Computed values

PBEsol ΔSCF on r2SCAN+rVV10 geometries gives a Hf atom (bonded to 4 O, and to 3 O of the surface) of intact adsorbed Hf(OMe)4 on amorphous HfO2 with 6.7 OH per nm² (coverage 0.84 per nm²) (remark: its lab check passed, but had no case like this; one small patch, and a learned potential made the glass; less sure for a transition metal in a compound) a core-level Hf 4f7/2 binding-energy shift (relative to the substrate's own line) of 0.68 eV.